α-cristobalite SiO2(101) with 4.9 NH2 per nm², surface N atom (bonded to H and Si, and to Sn of the adsorbate; donating an H bond to N; level with the adsorbate-free surface's top heavy atom) beside the adsorbed product of the step N-H* + Sn(NMe2)4 → N-Sn(NMe2)3* + HNMe2, coverage 0.61 per nm²
functional: r²SCAN ΔSCF on r²SCAN+rVV10 geometries
remark: its lab check passed, but had no case like this; one of several forms of this termination; the surface is metastable, as it has a lower form; the product may have lower forms
E_B(N 1s) (adsorbate-free surface E_vac = 0, calibrated to one experimental line): 401.79 eV

ZrO2(001) (monoclinic, hydroxylated, bridging OH at 7.5 nm⁻²), N atom (in C8H26HfN4; bonded to 2 C and Hf; one of 2 alike) of reacted Hf(NMe2)4 (turned into C8H26HfN4 (with H2 from the slab, on O)), coverage 0.93 per nm²
functional: PBEsol ΔSCF on r²SCAN+rVV10 geometries
remark: its lab check passed, but had no case like this; other products may be lower
E_B(N 1s) (adsorbate-free surface E_vac = 0, calibrated to one experimental line): 402.78 eV

bare GaN(10-10), surface N atom (bonded to 3 Ga, and to Ga of the adsorbate; level with the adsorbate-free surface's top heavy atom) beside intact adsorbed GaMe3, coverage 1.01 per nm²
functional: PBEsol ΔSCF on r²SCAN+rVV10 geometries
remark: its lab check passed, but had no case like this; at best metastable, as a reacted form is lower
E_B(N 1s) (adsorbate-free surface E_vac = 0, calibrated to one experimental line): 401.90 eV
N 1s relative binding energy (substrate line set to zero): -0.18 eV

pristine p(2×2)-reconstructed Ge(100) with buckled dimers, N atom (bonded to H, N and C) of intact adsorbed benzotriazole, coverage 0.78 per nm²
functional: HSE06 ΔSCF on r²SCAN+rVV10 geometries
remark: its lab check passed, but had no case like this; less sure, as electrons probably drifted into a level that the hole pulls down
E_B(N 1s) (adsorbate-free surface E_vac = 0, calibrated to one experimental line): 406.47 eV